| crystal | symmetry | case | method | remark | result |
|---|---|---|---|---|---|
| hexagonal GST-147 | P-3m1, No. 164 | +1.5% shear, axes [0001] and [1-100] | rev-vdW-DF2 | - | strain energy per atom 0.775 meV per atom; shear component of the stress tensor 0.530 GPa |
| orthorhombic tin(II) bromide | Pnma, No. 62 | [001] axis strained uniaxially by +1.5% | r²SCAN+rVV10 | - | strain energy per atom 0.209 meV per atom; stress along the uniaxial loading direction (positive for tension) 0.162 GPa |
| LN-type zinc metatitanate | - | [0001] axis strained uniaxially by +1.2% | PET-OMAD-S (machine-learned potential) | - | strain energy per atom 0.871 meV per atom; stress along the uniaxial loading direction (positive for tension) 2.281 GPa |
| Hf2S | P63/mmc | +1.5% shear strain between [0001] and [11-20] | PET-OMat-S (machine-learned potential) | - | strain energy per atom 1.335 meV per atom; shear component of the stress tensor 1.416 GPa |
| monoclinic Ga2AlCu4BS8 | C2, No. 5 | -0.5% isotropic strain within the (001) plane | MACE-MPA-0 (machine-learned potential) | - | strain energy per atom 0.401 meV per atom; average of the two in-plane principal stresses (tension taken as positive) -0.725 GPa |
| orthorhombic Al5Fe6Mn | Cmmm, No. 65 | -3% isotropic strain within the (001) plane | MACE-MPA-0 (machine-learned potential) | - | strain energy per atom 9.367 meV per atom; average of the two in-plane principal stresses (tension taken as positive) -3.546 GPa |
| Pd6CuAuIn2 | P-1 | +1.6% biaxial strain in the (001) plane | PET-OMat-S (machine-learned potential) | - | strain energy per atom 5.538 meV per atom; average of the two in-plane principal stresses (tension taken as positive) 3.285 GPa |
| tetragonal manganese(II) nitride | I4/mmm, No. 139 | +2% isotropic strain within the (001) plane | DFT (PBEsol) | not the ground state | strain energy per atom 9.323 meV per atom; average of the two in-plane principal stresses (tension taken as positive) 7.918 GPa |
| W3MoCu2Al10 | P4/mmm | +1% biaxial strain in the (001) plane | r2SCAN meta-GGA | - | strain energy per atom 3.375 meV per atom; average of the two in-plane principal stresses (tension taken as positive) 3.742 GPa |
| orthorhombic Cu2Ti | Cmcm, No. 63 | [001] axis strained uniaxially by +0.75% | EAM (force field) | doubtful: it relaxed to a cell whose proportions differ from the given one's by over 8% | strain energy per atom 0.264 meV per atom; stress along the uniaxial loading direction (positive for tension) 0.829 GPa |
| orthorhombic Mg4Ba4AsP3O2 | Amm2, No. 38 | -4.5% isotropic strain within the (010) plane | r2SCAN meta-GGA | doubtful: two programs disagree under PBEsol | strain energy per atom 43.04 meV per atom |
| B2 IrAl | Pm-3m | -0.75% uniaxial strain along [001] | r2SCAN meta-GGA | - | strain energy per atom 0.834 meV per atom; stress along the uniaxial loading direction (positive for tension) -2.506 GPa |
| hexagonal Al3CoY3Si2 | P-62m, No. 189 | +3% shear, axes [0001] and [1-100] | SevenNet-0 (machine-learned potential) | - | strain energy per atom 1.978 meV per atom; shear component of the stress tensor 1.122 GPa |
| trigonal Mo3SnS7Te | P3m1, No. 156 | +4.5% shear, axes [1-100] and [0001] | r²SCAN+D3(BJ) | - | strain energy per atom 0.971 meV per atom; shear component of the stress tensor 0.423 GPa |
| triclinic ordered Hf0.25Zr0.75O2 | P1, No. 1 | -0.75% isotropic strain within the (001) plane | MACE-MPA-0 (machine-learned potential) | - | strain energy per atom 1.747 meV per atom; average of the two in-plane principal stresses (tension taken as positive) -3.189 GPa |
| ST12 germanium | - | +3% isotropic strain within the (100) plane | Tersoff (force field) | - | strain energy per atom 7.850 meV per atom; average of the two in-plane principal stresses (tension taken as positive) 1.964 GPa |